Simulation summary

monoclinic Zr3In2S6 (C2/m, #12), under biaxial strain of -1.5% in the (010) plane / r2SCAN meta-GGA / DOS near EF (about ±0.4 eV) 0.375 states/eV per atom / energy relative to the unstrained structure 3.398 meV atom⁻¹ / mean in-plane stress σ∥ (positive = tensile) -1.483 GPa